{"compound": "a-InGaZnO4 (cooling rate 270 K/ps)", "system": "O atom (bonded to 2 In and 2 Zn; 3.86 Å from the defect) at an O vacancy (charge +2; the missing O was bonded to 1 In, 1 Ga and 2 Zn; nearest metals In at 2.2 Å, Ga at 2.4 Å, Zn at 2.4 Å, Zn at 2.5 Å and In at 3.6 Å)", "method": "r2SCAN", "remark": "such values missed their lab check; a learned potential made the glass; the sign means little, as η is near 1", "quadrupole coupling C_Q of ¹⁷O [MHz]": 3.70, "field-gradient asymmetry η": 0.97}